compound & space group & theory & energy of formation [eV/atom] \\
\hline
gallium niobate & #13 & DFT-r2SCAN & -2.61 \\
Li3AgLu4S8 & #164 & optPBE-vdW & -1.83 \\
BaSrS2O8 & #164 & DFT-PBEsol & -2.33 \\
La2Ga2In2O & #139 & DFT-HSE06 & -0.88 \\